First-principles data

| crystal | symmetry | system | functional | ionization energy [eV] |
|---|---|---|---|---|
| Pb2SSe | P4mm | (110) surface, 9.2 Å film | LDA | 4.92 |
| BaMoS4 | I41/a | (001) surface, 4.1 Å film | PBEsol | 5.81 |
| Ga2AsSb | P3m1 | (11-20) surface, 4.2 Å film | PBE | 5.27 |
| ordered Sn0.5Si0.5O2 | Cmmm | (010) face, 6.4 Å slab | HSE06@PBE | 8.86 |